Simulation summary

formula & space group & theory & remark & energy of mixing from RbScTe2 and KScTe2 in the R3m structure [meV/atom] \\
\hline
KRb2Sc3Te6 & Cm & WC & doubtful: it includes the strain energy of another functional's geometry & 1.766 \\